Q: What does RPBE on rescaled r2SCAN geometries give for an unsupported (111) film with a thickness of 1.24 nm, made of titanium disilicide [No. 70] (a < b < c setting, 20 atomic layers, Si-terminated on both faces with the cut 0.28 Å above the next Si layer, ordered O adlayer of 4.4 atoms/nm² on the top face) (remark: not checked against measurements; partly reconstructed from the ideal cut; for the clean film: partly reconstructed from the ideal cut)?
A: The energy of adsorption per oxygen atom from 1/2 O₂, negative when bound, neglecting zero-point vibrations is -3.40 eV.

Q: What does r²SCAN give for an O atom (bonded to 3 Zn; to 4 Zn without the defect; 3.32 Å from the defect) at interstitial H (charge -1; as H on metal; nearest metals Zn at 1.7 Å, Zn at 1.7 Å, Ga at 2.9 Å, Zn at 3.2 Å and Zn at 3.2 Å) in amorphous Ga-Zn mixed oxide with a molar Ga-to-Zn ratio of 1:5 (remark: not checked against measurements; a learned potential made the glass; usually not the lowest form at this charge; without the cell's charged background, about 0.2 eV higher per unit of positive charge; with the core hole its sign may differ)?
A: The O 1s BE shift (initial state only) vs. mean O BE of the defect-free film is -0.60 eV and the ΔE_B(O 1s, initial state) with respect to the same site in the defect-free cell is -0.60 eV.

Q: What does r2SCAN + T-matrix and Boltzmann transport give for a W substitutional on Si in 4H-silicon carbide (quasicubic Si position in the 4H lattice, charge q = +1, 1 unpaired e⁻, free-carrier scattering omitted, directional avg.) (remark: this method missed its lab check on dopants that give free carriers; the defect's scattering is probably a little low; leaves out scattering by the defect's spin or reorientation; rough, as its electronic state depends on the k-points)?
A: The defect concentration for a 10% reduction in lattice thermal conductivity at 300 K is 9.1e+17 cm⁻³ and the defect concentration for a 50% reduction in lattice thermal conductivity at 300 K is 2.4e+19 cm⁻³.

Q: What does ωB97X-D3(BJ) give for the reactant complex of the gas-phase oxygen transfer IrCl(CO)2 + N2O → IrOCl(CO)2 + N2 (singlet)?
A: The scissile N–O bond distance is 1.20 Å, the Mayer bond order of the N–O bond broken in the reaction is 1.45, the Ir–O distance (bond formed in the reaction) is 2.25 Å and the iridium-oxygen bond order from Mayer analysis for the bond that the reaction forms is 0.20.